First-principles data

We ran rev-vdW-DF2 on CCHCHO* + O* -> CCHCO* + OH* on Ir (111) and found that its r(C···H) of the scissile bond in the transition structure is 1.51 Å, its dTS(H-O), forming bond is 1.11 Å, its abs(ν_imag) at the TS, rigid slab is 699 cm-1, its net Bader charge of the adsorbate at the transition state is -0.84 e and its zero-point energy correction to the forward activation energy is -0.20 eV.
When one Xe atom in hydrogenated amorphous silicon carbide (a-SiC:H, 42 at.% H, Si40C44H60 cell) (passing through the bottleneck of one cell (ring of 14 Si and 11 C), centred 1.14 Å from the nearest atom of the undeformed glass, tightest contact Xe to H at 2.35 Å) is calculated with r2SCAN on r2SCAN+rVV10 geometries (remark: not checked against measurements; the glass is a bond-switching model), the percolation barrier for permeation through the glass, measured from the free gas is 4.85 eV and the diffusion activation energy ED (maximum along the most favourable pathway through the glass, measured from the most stable site) is 3.29 eV.
We ran DFT (PBEsol) on Ga-doped wurtzite Al0.67Sc0.33N with Ga on 16.7% of cation sites ((0001) film, in-plane biaxial strain -1%, a single quasi-random Al24Sc16Ga8N48 configuration) (remark: not checked against measurements) and found that its lattice parameter a is 3.241 Å and its unit-cell edge c is 5.102 Å.
We ran rev-vdW-DF2 on N2O adsorbed on the clean NiAl(110) surface (1.08 intact molecules per nm²) (remark: the same calculation in r2SCAN+rVV10 missed its lab check; at best metastable, as a reacted form is lower in r2SCAN+rVV10) and found that its E_ads (negative for stable adsorption) is -1.26 eV.
When an O atom (bonded to 2 Si at 1.61 to 1.62 Å with an angle of 144°; 4.7 Å from the defect's centre; 3.2 Å into the amorphous SiO2 from the interface at the Si face (0001) of 4H-SiC) at an O vacancy (charge 0; 5.4 Å into the amorphous SiO2 from the interface at the Si face (0001) of 4H-SiC) in a stack of SiO2/4H-SiC structure (polar faces) after nitridation is calculated with PBEsol ΔSCF on HSE06 geometries (remark: atoms' shifts narrowly missed their lab check; one small model of the interface), the O 1s binding energy shift relative to the average inside the defect-free amorphous SiO2 is -0.21 eV, the oxygen 1s chemical shift excluding final-state screening, referred to the average photoemission line inside the amorphous SiO2 film without the defect is 0.08 eV and the ΔBE(O 1s), final-state component, w.r.t. avg. BE inside defect-free a-SiO2 is -0.29 eV.
When interstitial F in amorphous In-Ga-Zn oxide (In:Ga:Zn = 2:2:1) (Fermi level at the conduction band minimum, against ½F2) is calculated with DD-PBE0 (remark: a learned potential made the glass; not checked against measurements), the standard deviation of the formation energy over sites, charge state -1 is 0.35 eV.
We ran a collision-limit estimate on CCSD(T)//PBE0-D3(BJ) with Lindemann falloff on the gas-phase reaction CH3NCO → CH3 + NCO (remark: not checked against measurements) and found that its common logarithm of an upper bound to k in s⁻¹ at 300 °C, N2 bath gas at 100 Pa is -17.2.
We ran scalar-relativistic r2SCAN on the Fe + Sr system (two neutral atoms in free space) (lowest-lying state found, rV(r)/(Z_1Z_2) in atomic units) (remark: not checked against measurements) and found that its interatomic screening function at 1.2 Å separation is 0.00330, its interatomic screening function at 1.3 Å separation is 0.00220, its interatomic screening function at 1.4 Å separation is 0.00145, its interatomic screening function at 1.5 Å separation is 0.000939, its interatomic screening function at 1.6 Å separation is 0.000577 and its interatomic screening function at 1.8 Å separation is 0.000210.
When missing O atom near the interface of amorphous Al2O3 with amorphous In3GaZn2O8 (site with 1 Al, 1 Ga and 1 In neighbors in amorphous In3GaZn2O8, 0.1 Å away from interface 1) is calculated with r2SCAN meta-GGA (remark: one site in one model; one charge is only metastable; the glass itself may hold the carrier; the same calculation in HSE06 missed its lab check), the thermodynamic transition level ε(+1/0) relative to the valence band maximum of amorphous In3GaZn2O8 is 1.62 eV.
We ran r2SCAN meta-GGA on GaN (P6_3mc, no. 186) (wurtzite phase, under uniaxial tensile stress in the [2-1-10] direction) and found that its minimum Ga–N distance at maximum stress among atoms that are neighbors in the unstrained crystal is 1.94 Å and its length of the longest original Ga–N bond at the stress maximum is 2.16 Å.
We ran RPBE//rev-vdW-DF2 on the surface reaction Mo(C6H6)(NH3)(ads) → Mo(C6H6)(NH2)(ads) + H(ads) on the Mo/N-terminated (001) plane of β-Mo2N (remark: this method puts whole depositions too far uphill; close to its periodic image, so may depend on the cell's size) and found that its energy change of the surface reaction, each species adsorbed on its own is -1.00 eV.
We ran DD-PBE0 on Cl_O in a-InGaZnO4 (oxygen position formerly bound to zinc (1.96 Å) and indium (2.03, 2.08 Å), electron chemical potential at the CBM, atomic references ½Cl2 and ½O2) (remark: a learned potential made the glass; not checked against measurements; one site in one model; the ion has left its site, so it's more like an interstitial near a neutral vacancy) and found that its E^f (q = -1) is 1.11 eV.
When perovskite SmAlO3 (stress-free, space group Pnma, pseudocubic axes a ≤ b ≤ c) is calculated with DFT (PBEsol), the lattice parameter a is 3.729 Å, the b-axis length is 3.735 Å, the cell parameter along the c axis is 3.735 Å and the volume per f.u. is 52.02 Å^3.
We ran optB88-vdW//rev-vdW-DF2 on CH3CH(CH3)NC(CH3)NC(CH3)CH3 adsorbed on Co/Si-terminated CoSi(100) (remark: the same calculation in rev-vdW-DF2 missed its lab check on binding energies) and found that its G_ads (harmonic), 10 Pa, 200 °C is -1.08 eV, its G_ads (harmonic), 10 Pa, 300 °C is -0.74 eV and its G_ads (harmonic), 10 Pa, 400 °C is -0.39 eV.
When the gas-phase reaction HN(CH3)2 + Si(OH)(OSiH3)3 → H2O + Si(OSiH3)3(N(CH3)2) (second reactant: a molecular model of a lone silanol; surface modeled: silica) is calculated with transition-state theory with Eckart tunneling on PBE0-D3(BJ)//ωB97X-D3(BJ) (remark: not checked against measurements), the log10 k_HPL at 100 °C (k in cm³/molecule/s) is -30.4, the log10 k_HPL at 200 °C (k in cm³/molecule/s) is -27.6, the log10 k_HPL at 300 °C (k in cm³/molecule/s) is -25.7 and the log10 k_HPL at 400 °C (k in cm³/molecule/s) is -24.3.
When the band of the skeletal bend at N bonded to two C and Hf (mixed with the skeletal bend at Hf bonded to three N and two O; the lower in wavenumber of 2 such; 2 modes per cell) at the reacting site after the step O-H* + Hf(NEtMe)4 → O-Hf(NEtMe)3* + HNEtMe on α-cristobalite SiO2(101) surface with 4.9 single silanol groups per nm² (1.6 nm² supercell) is calculated with rev-vdW-DF2 (remark: such values missed their lab check in r2SCAN+rVV10; the product may have lower forms; less sure, as it couples to atoms that were held), the intensity-weighted ⟨ν̃_harm⟩ is 419 cm-1.